First-principles data

* Al2PAs (110) (space group I-42d), 7.9 Å film: hybrid DFT (HSE06) calculated band gap 1.95 eV
* WMoS4, neutral Mo vacancy in a sheet, 24-atom cell: hybrid DFT (HSE06) distance between the outermost atomic planes 3.158 Å, average outward relaxation of the first-neighbor shell around the defect 0.090 Å, maximum host-atom displacement 0.127 Å
* Hf3Pd4 (space group R-3), neutral O interstitial, 28-atom cell: DFT-PBEsol density of states within about 0.4 eV of the Fermi energy 0.616 states/eV per atom
* RhCoAl2 (space group Fm-3m), Fe incorporated on the Co sublattice (Fe(Co)), 1 in 8: DFT (r2SCAN) lattice constant a 5.819 Å, doped-site bond distance d_avg, averaged over the 8 nearest neighbours 2.505 Å, ΔV_atom/V_atom 0.009 %
* Ga4Al3Sb7 (space group R3), neutral interstitial Cu (Cu(i)), 28-atom cell, from the pure elements: SCAN+rVV10 (remark: doubtful: it includes the strain energy of another functional's geometry) defect formation energy 1.65 eV
* BaMgAu2, (11-20) slab, about 14 Å thick (on the ordered crystal's own axes), with Cu for the outermost Au: DFT-PBEsol calculated band gap 0.00 eV
* BeZn2S3 (space group Imm2): PET-OMAD-S+D3(BJ) (machine-learned potential) cell volume per atom 16.9 Å³ per atom
* Ti2CuAl3 (space group P63/mmc): DFT (r2SCAN) cell volume per atom 15.1 Å³ per atom
* Sc5IrZn4 (space group P4/mmm), (110) surface, 9.3 Å film: BLYP work function Φ 2.56 eV
* MnNi3 (space group I4/mmm), (100) surface, 3.5 Å film: hybrid DFT (HSE06) (remark: doubtful) work function Φ 4.24 eV
* CrPO5 (space group Cc), neutral P antisite on the Cr site (P(Cr)), 28-atom cell, from the pure elements: mBEEF (remark: doubtful: it includes the strain energy of another functional's geometry) defect formation energy 0.49 eV
* LaTiO3 (space group C2/m), (100) surface, 13.1 Å film: AM05 density of states within about 0.2 eV of the Fermi energy 0.257 states/eV per atom